Simulation summary

According to transition-state theory on rev-vdW-DF2//r2SCAN+rVV10 (no better than guessing on published processes), the initial uptake of MoCl5 after the inhibitor 1-hexyne (100 Pa; a full layer wherever it stays) on bare Mo(110) versus amorphous Si3N4 with surface densities of 4.3 nm⁻² NH2 and 4.3 nm⁻² NH (precursor at 10 Pa) (remark: this method missed its lab check on sticking probabilities; first steps on ideal surfaces, not a film's selectivity; one patch of a glass that a learned potential made; the slab has a lower form; this approach missed its lab check on selectivity; uptake on Mo(110) may be too low; uptake on Si3N4 may be too high) has a log10[uptake rate on Mo(110) / uptake rate on Si3N4] at 250 °C of -33.5 and a log10[uptake rate on Mo(110) / uptake rate on Si3N4] at 400 °C of -26.6.